Relaxed structures from a DFT study of Cr on Si's site at the perfect 60° dislocation in Si (Fd-3m)

They can include metastable forms and reference structures, such as a clean host or a free molecule. Learned potentials proposed many of the starting structures, and made any amorphous part.

The defect in the dipole's cell (CrSi575, net moment 2 μB), relaxed in r2SCAN:
576
Lattice="18.2425 -18.9558 -1.0481 21.6862 18.9558 0.6063 0 0 15.3992" pbc="T T T"
Si 23.804 -0.407 -0.159
Si 25.92 0.469 -0.156
Si 17.626 -2.763 -0.059
Si 19.816 -16.204 -0.002
Si 22.104 -15.404 0.015
Si 20.049 -6.723 0.049
Si 15.476 -3.601 0.005
Si 22.108 -3.559 -0.028
Si 24.316 -2.735 -0.005
Si 15.459 -15.434 0.055
Si 15.63 -13.083 0.121
Si 22.273 -13.034 0.065
Si 17.838 -12.254 0.079
Si 24.548 -12.269 0.109
Si 17.888 -9.893 0.099
Si 24.595 -9.872 0.107
Si 20.1 -9.086 0.078
Si 13.494 -6.84 0.137
Si 26.844 -6.639 0.125
Si 15.636 -5.955 0.081
Si 22.26 -5.924 0.051
Si 29.095 -3.288 0.14
Si 11.294 -3.186 0.138
Si 13.528 -9.16 0.162
Si 26.851 -9.069 0.169
Si 29.095 -5.747 0.188
Si 11.326 -9.894 0.326
Si 31.526 -2.62 0.339
Si 10.89 -0.936 0.327
Si 32.169 -0.296 0.416
Si 9.122 -6.158 0.47
Si 38.784 -0.428 0.501
Si 34.461 0.406 0.502
Si 6.91 -6.81 0.59
Si 9.14 -3.87 0.579
Si 4.99 -2.753 0.748
Si 34.916 2.74 0.714
Si 30.56 3.864 0.675
Si 33.003 6.754 0.86
Si 5.432 -0.417 0.961
Si 7.708 0.306 1.033
Si 1.137 0.408 0.965
Si 30.779 6.133 0.957
Si 8.4 2.617 1.13
Si 28.592 9.835 1.115
Si 28.946 1.029 1.175
Si 26.507 6.665 1.229
Si 10.844 3.289 1.343
Si 10.843 5.744 1.298
Si 26.425 9.017 1.273
Si 13.088 9.063 1.318
Si 24.308 13.052 1.342
Si 17.683 5.911 1.442
Si 24.32 5.923 1.417
Si 13.096 6.635 1.365
Si 19.896 6.705 1.443
Si 19.842 9.068 1.406
Si 15.344 9.864 1.376
Si 22.055 9.868 1.379
Si 22.099 12.228 1.393
Si 15.389 12.261 1.369
Si 17.664 13.02 1.41
Si 24.459 15.406 1.411
Si 15.63 2.725 1.504
Si 17.841 3.545 1.529
Si 24.493 3.577 1.506
Si 17.827 15.389 1.454
Si 20.114 16.184 1.468
Si 22.338 2.745 1.573
Si 13.975 -0.46 1.676
Si 20.535 -0.415 1.744
Si 16.114 0.386 1.67
Si 27.145 -0.282 1.766
Si 22.709 0.401 1.759
Si 28.482 3.263 1.797
Si 16.509 -16.24 1.95
Si 18.75 -15.403 1.934
Si 18.756 -3.57 1.882
Si 14.375 -2.811 1.924
Si 20.94 -2.762 1.875
Si 18.928 -13.042 1.992
Si 21.167 -12.238 1.99
Si 21.22 -9.869 2.002
Si 16.79 -9.1 2.028
Si 23.459 -9.076 2.022
Si 16.735 -6.747 2.007
Si 23.423 -6.694 1.987
Si 18.92 -5.93 1.966
Si 25.658 -5.872 2.027
Si 12.362 -3.911 2.042
Si 25.549 -3.483 1.951
Si 27.794 -2.585 2.006
Si 14.568 -12.262 2.051
Si 14.604 -9.926 2.083
Si 27.975 -9.918 2.113
Si 30.228 -6.613 2.137
Si 12.431 -6.194 2.115
Si 32.517 -5.873 2.239
Si 31.115 0.758 2.226
Si 10.229 -9.171 2.293
Si 32.633 -3.483 2.269
Si 34.982 -2.76 2.337
Si 10.225 -6.87 2.357
Si 35.475 -0.427 2.417
Si 37.753 0.378 2.442
Si 5.866 -5.978 2.537
Si 8.123 -2.96 2.539
Si 5.937 -3.649 2.638
Si 31.585 3.013 2.612
Si 33.844 3.639 2.61
Si 10.844 -0.901 2.773
Si 34.044 5.955 2.755
Si 2.185 -0.404 2.887
Si 4.474 0.401 2.929
Si 8.565 -0.676 2.953
Si 4.953 2.739 2.986
Si 29.702 6.814 2.958
Si 29.69 9.119 3.02
Si 7.3 3.464 3.056
Si 7.421 5.856 3.09
Si 9.71 6.6 3.199
Si 11.963 9.906 3.223
Si 25.332 9.881 3.19
Si 25.355 12.219 3.238
Si 12.153 2.624 3.325
Si 14.289 5.877 3.312
Si 27.52 6.082 3.262
Si 23.201 6.722 3.329
Si 16.484 9.072 3.311
Si 23.144 9.073 3.299
Si 18.724 9.857 3.328
Si 18.774 12.226 3.331
Si 21.016 13.023 3.326
Si 14.401 3.494 3.392
Si 21.016 5.913 3.375
Si 16.524 6.691 3.352
Si 21.189 15.384 3.38
Si 23.433 16.213 3.361
Si 12.688 0.303 3.503
Si 19.001 2.748 3.479
Si 25.506 2.786 3.492
Si 21.187 3.555 3.47
Si 17.221 -0.424 3.639
Si 19.383 0.4 3.639
Si 23.917 -0.391 3.709
Si 26.083 0.488 3.718
Si 19.822 -16.205 3.843
Si 22.108 -3.554 3.821
Si 17.634 -2.768 3.798
Si 24.323 -2.737 3.849
Si 27.532 3.796 3.751
Si 15.42 -15.432 3.859
Si 22.104 -15.398 3.861
Si 22.272 -13.031 3.912
Si 17.835 -12.256 3.922
Si 17.886 -9.894 3.945
Si 20.099 -9.087 3.924
Si 20.049 -6.721 3.895
Si 15.639 -5.958 3.937
Si 22.262 -5.922 3.899
Si 15.488 -3.603 3.85
Si 11.22 -3.001 3.852
Si 15.622 -13.08 3.953
Si 24.546 -12.267 3.955
Si 24.593 -9.873 3.955
Si 13.54 -9.184 4.044
Si 26.849 -9.073 4.017
Si 13.51 -6.873 4.042
Si 26.839 -6.647 3.973
Si 29.088 -5.757 4.033
Si 29.077 -3.305 3.984
Si 11.333 -9.904 4.186
Si 31.495 -2.625 4.171
Si 32.016 -0.279 4.173
Si 9.136 -6.1 4.31
Si 38.797 -0.437 4.35
Si 34.371 0.416 4.299
Si 6.923 -6.759 4.435
Si 9.135 -3.801 4.405
Si 34.853 2.748 4.495
Si 5.015 -2.757 4.611
Si 30.77 3.789 4.723
Si 33.007 6.743 4.72
Si 1.129 0.408 4.807
Si 30.791 6.087 4.848
Si 5.531 -0.429 4.851
Si 7.877 0.285 4.97
Si 8.433 2.623 4.99
Si 28.598 9.889 4.972
Si 26.385 9.19 5.137
Si 10.86 3.298 5.203
Si 10.85 5.749 5.153
Si 13.101 6.637 5.217
Si 26.406 6.889 5.151
Si 13.091 9.064 5.169
Si 15.347 9.861 5.227
Si 22.054 9.874 5.229
Si 22.1 12.233 5.244
Si 15.393 12.255 5.218
Si 24.314 13.046 5.189
Si 17.677 5.91 5.294
Si 24.289 5.945 5.264
Si 19.891 6.705 5.294
Si 19.841 9.07 5.256
Si 17.668 13.013 5.259
Si 17.833 15.379 5.301
Si 24.474 15.403 5.266
Si 20.117 16.178 5.315
Si 15.617 2.726 5.353
Si 22.279 2.752 5.429
Si 17.833 3.542 5.382
Si 24.418 3.589 5.401
Si 13.843 -0.502 5.5
Si 16.01 0.377 5.506
Si 28.754 2.991 5.511
Si 20.548 -0.414 5.574
Si 22.71 0.411 5.578
Si 18.761 -3.572 5.736
Si 20.943 -2.761 5.726
Si 27.242 -0.316 5.707
Si 16.491 -16.234 5.763
Si 18.74 -15.406 5.766
Si 18.924 -13.045 5.837
Si 21.164 -12.243 5.839
Si 23.415 -6.704 5.838
Si 18.93 -5.93 5.817
Si 12.292 -3.737 5.806
Si 25.538 -3.506 5.805
Si 14.379 -2.81 5.763
Si 14.595 -12.275 5.906
Si 14.63 -9.949 5.943
Si 21.216 -9.874 5.851
Si 16.802 -9.096 5.879
Si 23.455 -9.085 5.872
Si 16.746 -6.741 5.858
Si 12.388 -6.062 5.932
Si 25.65 -5.889 5.88
Si 27.785 -2.635 5.866
Si 27.975 -9.915 5.962
Si 30.228 -6.609 5.985
Si 10.24 -9.141 6.135
Si 32.517 -5.866 6.081
Si 32.635 -3.474 6.103
Si 10.222 -6.84 6.198
Si 34.982 -2.755 6.174
Si 35.447 -0.417 6.219
Si 31.368 0.653 6.213
Si 37.739 0.383 6.264
Si 5.882 -5.96 6.4
Si 8.186 -2.952 6.415
Si 5.982 -3.63 6.506
Si 29.094 0.855 6.464
Si 34.004 3.627 6.501
Si 31.821 2.937 6.567
Si 34.074 5.952 6.609
Si 2.163 -0.409 6.721
Si 4.433 0.41 6.739
Si 4.948 2.743 6.828
Si 29.707 6.861 6.8
Si 8.768 -0.727 6.912
Si 7.297 3.477 6.897
Si 7.418 5.865 6.936
Si 29.7 9.159 6.866
Si 9.709 6.606 7.048
Si 27.501 6.203 7.066
Si 11.964 9.91 7.073
Si 25.313 9.937 7.088
Si 25.356 12.264 7.112
Si 12.158 2.595 7.186
Si 27.559 3.928 7.229
Si 14.288 5.872 7.166
Si 21.012 5.918 7.232
Si 16.524 6.688 7.207
Si 23.194 6.734 7.191
Si 16.485 9.069 7.164
Si 23.139 9.087 7.155
Si 18.725 9.854 7.183
Si 18.773 12.223 7.185
Si 21.014 13.02 7.18
Si 21.181 15.38 7.231
Si 23.423 16.203 7.208
Si 18.993 2.749 7.337
Si 25.561 2.8 7.312
Si 14.402 3.486 7.25
Si 21.172 3.559 7.342
Si 12.754 0.28 7.429
Si 17.221 -0.418 7.455
Si 23.824 -0.397 7.543
Si 19.397 0.402 7.47
Si 25.964 0.449 7.542
Si 17.628 -2.76 7.642
Si 19.808 -16.207 7.689
Si 15.507 -15.435 7.729
Si 22.098 -15.406 7.71
Si 20.05 -6.721 7.749
Si 15.479 -3.596 7.705
Si 22.107 -3.557 7.672
Si 24.314 -2.735 7.696
Si 15.643 -13.082 7.813
Si 22.27 -13.037 7.763
Si 17.847 -12.251 7.774
Si 24.546 -12.272 7.808
Si 17.892 -9.891 7.797
Si 24.593 -9.876 7.807
Si 20.102 -9.085 7.776
Si 13.502 -6.83 7.838
Si 26.842 -6.647 7.825
Si 15.643 -5.949 7.782
Si 22.261 -5.923 7.751
Si 29.092 -3.301 7.843
Si 11.299 -3.176 7.839
Si 13.544 -9.148 7.863
Si 26.849 -9.074 7.869
Si 29.095 -5.755 7.889
Si 11.345 -9.876 8.029
Si 31.538 -2.641 8.035
Si 10.891 -0.929 8.03
Si 32.238 -0.341 8.12
Si 9.129 -6.14 8.174
Si 38.777 -0.425 8.199
Si 34.509 0.392 8.196
Si 6.915 -6.782 8.297
Si 9.144 -3.855 8.281
Si 4.988 -2.752 8.45
Si 34.987 2.724 8.372
Si 30.812 3.856 8.519
Si 33.033 6.775 8.557
Si 5.429 -0.415 8.662
Si 7.706 0.307 8.735
Si 1.133 0.404 8.662
Si 30.818 6.139 8.677
Si 8.399 2.617 8.831
Si 28.598 9.87 8.833
Si 29.048 0.918 8.89
Si 10.843 3.29 9.044
Si 10.843 5.745 8.998
Si 26.417 6.87 9.02
Si 13.089 9.064 9.018
Si 26.388 9.173 9.005
Si 28.681 3.175 9.055
Si 17.685 5.914 9.148
Si 24.296 5.943 9.115
Si 13.097 6.636 9.066
Si 19.842 9.071 9.113
Si 15.345 9.866 9.077
Si 22.054 9.873 9.091
Si 22.097 12.232 9.099
Si 15.389 12.264 9.068
Si 17.665 13.023 9.109
Si 24.308 13.049 9.065
Si 24.458 15.404 9.122
Si 15.634 2.728 9.213
Si 17.846 3.549 9.246
Si 24.466 3.59 9.233
Si 19.898 6.707 9.155
Si 17.826 15.392 9.152
Si 20.114 16.186 9.166
Si 22.316 2.755 9.28
Si 13.976 -0.456 9.377
Si 20.543 -0.409 9.442
Si 16.115 0.389 9.372
Si 27.185 -0.286 9.493
Si 22.719 0.413 9.459
Si 16.519 -16.24 9.649
Si 18.755 -15.404 9.632
Si 18.759 -3.565 9.583
Si 14.378 -2.807 9.625
Si 20.944 -2.756 9.576
Si 18.928 -13.042 9.691
Si 14.589 -12.257 9.748
Si 21.167 -12.239 9.69
Si 21.22 -9.87 9.702
Si 16.8 -9.095 9.728
Si 23.458 -9.079 9.722
Si 16.741 -6.742 9.708
Si 23.421 -6.698 9.687
Si 18.925 -5.925 9.667
Si 25.655 -5.879 9.727
Si 12.365 -3.905 9.742
Si 25.545 -3.493 9.651
Si 27.786 -2.601 9.708
Si 14.617 -9.921 9.783
Si 27.974 -9.919 9.813
Si 30.228 -6.614 9.839
Si 12.438 -6.187 9.815
Si 32.518 -5.875 9.944
Si 31.191 0.702 9.936
Si 10.242 -9.158 9.991
Si 32.636 -3.487 9.976
Si 34.982 -2.761 10.04
Si 10.232 -6.86 10.058
Si 35.48 -0.428 10.134
Si 37.756 0.379 10.149
Si 5.863 -5.968 10.247
Si 8.122 -2.956 10.243
Si 5.935 -3.642 10.343
Si 31.853 2.919 10.314
Si 34.031 3.62 10.308
Si 34.074 5.949 10.446
Si 10.843 -0.9 10.476
Si 2.179 -0.402 10.591
Si 4.47 0.401 10.63
Si 8.564 -0.674 10.655
Si 4.944 2.74 10.686
Si 29.727 6.831 10.655
Si 29.706 9.133 10.725
Si 7.294 3.463 10.756
Si 7.418 5.855 10.791
Si 27.533 6.134 10.918
Si 9.708 6.599 10.899
Si 11.963 9.906 10.925
Si 12.151 2.624 11.027
Si 27.624 3.831 10.98
Si 14.289 5.878 11.013
Si 16.484 9.074 11.014
Si 23.147 9.073 11.01
Si 18.723 9.86 11.034
Si 25.332 9.888 10.972
Si 18.773 12.229 11.035
Si 25.354 12.225 10.978
Si 21.014 13.026 11.032
Si 14.399 3.494 11.096
Si 21.027 5.913 11.088
Si 16.524 6.693 11.056
Si 23.213 6.722 11.053
Si 21.186 15.388 11.084
Si 23.431 16.214 11.07
Si 12.688 0.303 11.205
Si 19.027 2.753 11.196
Si 25.583 2.823 11.181
Si 21.223 3.559 11.207
Si 17.225 -0.421 11.338
Si 19.389 0.403 11.338
Si 23.933 -0.375 11.406
Si 26.098 0.515 11.417
Si 22.116 -3.545 11.522
Si 17.637 -2.764 11.499
Si 24.332 -2.724 11.547
Si 19.814 -16.201 11.552
Si 15.466 -15.434 11.584
Si 22.098 -15.397 11.565
Si 22.27 -13.03 11.614
Si 17.841 -12.253 11.625
Si 17.891 -9.891 11.647
Si 20.103 -9.082 11.625
Si 20.054 -6.716 11.596
Si 15.642 -5.956 11.638
Si 22.267 -5.914 11.599
Si 15.49 -3.601 11.551
Si 11.219 -3.002 11.553
Si 15.63 -13.078 11.658
Si 24.544 -12.266 11.656
Si 24.593 -9.872 11.656
Si 13.547 -9.183 11.742
Si 26.849 -9.071 11.718
Si 13.513 -6.873 11.742
Si 26.84 -6.644 11.674
Si 29.088 -5.754 11.736
Si 29.078 -3.301 11.687
Si 11.341 -9.905 11.882
Si 31.496 -2.628 11.881
Si 32.015 -0.281 11.914
Si 9.134 -6.105 12.012
Si 34.374 0.414 12.025
Si 6.921 -6.764 12.136
Si 9.135 -3.805 12.106
Si 38.793 -0.432 12.06
Si 34.923 2.734 12.234
Si 5.013 -2.754 12.317
Si 30.959 3.768 12.294
Si 33.028 6.744 12.407
Si 1.125 0.414 12.512
Si 30.821 6.072 12.532
Si 5.529 -0.427 12.552
Si 7.875 0.285 12.672
Si 8.43 2.623 12.691
Si 28.599 9.884 12.672
Si 10.856 3.297 12.902
Si 28.816 3.373 12.871
Si 10.848 5.748 12.853
Si 13.099 6.637 12.917
Si 26.519 6.736 12.944
Si 13.089 9.064 12.87
Si 26.431 9.073 12.872
Si 15.345 9.862 12.93
Si 22.055 9.87 12.939
Si 22.1 12.231 12.948
Si 15.391 12.256 12.923
Si 24.313 13.048 12.915
Si 17.681 5.908 12.996
Si 24.341 5.934 12.969
Si 19.896 6.703 13.002
Si 19.841 9.068 12.96
Si 17.665 13.016 12.962
Si 17.83 15.383 13.007
Si 24.472 15.406 12.979
Si 20.113 16.182 13.019
Si 15.62 2.724 13.054
Si 17.838 3.54 13.086
Si 13.843 -0.507 13.199
Si 16.01 0.374 13.205
Si 22.395 2.766 13.15
Si 24.572 3.595 13.155
Si 20.555 -0.407 13.27
Si 22.719 0.414 13.276
Si 18.765 -3.568 13.436
Si 20.948 -2.755 13.425
Si 27.239 -0.252 13.422
Si 16.493 -16.233 13.502
Si 18.741 -15.403 13.486
Si 18.924 -13.042 13.543
Si 21.165 -12.239 13.542
Si 23.424 -6.692 13.538
Si 18.932 -5.927 13.517
Si 12.287 -3.749 13.506
Si 25.557 -3.476 13.504
Si 14.374 -2.818 13.462
Si 14.593 -12.273 13.609
Si 14.63 -9.948 13.645
Si 21.22 -9.868 13.553
Si 16.802 -9.095 13.58
Si 23.46 -9.076 13.572
Si 16.748 -6.74 13.558
Si 12.378 -6.077 13.631
Si 25.661 -5.867 13.578
Si 27.806 -2.581 13.565
Si 27.975 -9.913 13.663
Si 30.227 -6.607 13.687
Si 10.22 -9.176 13.829
Si 32.515 -5.863 13.787
Si 32.632 -3.47 13.814
Si 10.212 -6.868 13.894
Si 34.979 -2.752 13.882
Si 35.44 -0.413 13.942
Si 31.288 0.715 13.912
Si 37.734 0.385 13.979
Si 5.882 -5.968 14.1
Si 8.185 -2.957 14.115
Si 29.008 1.081 14.144
Si 5.981 -3.637 14.206
Si 34.006 3.634 14.207
Si 31.819 2.962 14.256
Si 34.071 5.957 14.311
Si 2.163 -0.401 14.422
Si 4.433 0.413 14.441
Si 4.948 2.745 14.529
Si 29.651 6.789 14.47
Si 29.681 9.099 14.549
Si 8.767 -0.732 14.612
Si 7.297 3.478 14.597
Si 7.418 5.866 14.636
Si 27.615 5.655 14.749
Si 9.708 6.607 14.747
Si 11.963 9.911 14.774
Si 25.345 9.877 14.793
Si 25.37 12.221 14.815
Si 12.154 2.591 14.883
Si 14.397 3.483 14.946
Si 14.286 5.869 14.864
Si 21.03 5.911 14.93
Si 16.521 6.686 14.905
Si 23.219 6.716 14.889
Si 16.482 9.067 14.863
Si 23.154 9.069 14.853
Si 18.721 9.854 14.881
Si 18.771 12.223 14.885
Si 21.011 13.021 14.88
Si 21.18 15.381 14.932
Si 23.418 16.216 14.909
Si 19.016 2.747 15.029
Cr 28.154 3.249 15.025
Si 21.206 3.552 15.031
Si 12.752 0.275 15.127
Si 25.799 2.86 15.096
Si 17.221 -0.42 15.153
Si 19.398 0.398 15.167
